Calculated properties

BaCaO₆Zr₂ (#146) | DFT (r2SCAN) | ΔE_f: -3.55 eV atom⁻¹
Ba₃O₂Si (#6) | DFT (r2SCAN) | ΔE_f: -2.04 eV atom⁻¹
CrMnPt₂ (#123) | DFT (r2SCAN) | ΔE_f: -0.64 eV atom⁻¹
BS₃Y (#4) | r2SCANh | ΔE_f: -1.42 eV atom⁻¹
AgS₄VZn (#82) | r2SCAN+rVV10 | ΔE_f: -0.66 eV atom⁻¹
AsCa₄OSb (#129) | r2SCAN+rVV10 | ΔE_f: -1.93 eV atom⁻¹
Be₃F₂H₄ (#5) | hybrid DFT (HSE06) | ΔE_f: -1.14 eV atom⁻¹
CuNiTe2O8 (P21/c) | DFT (r2SCAN) | ΔE_f: -1.02 eV atom⁻¹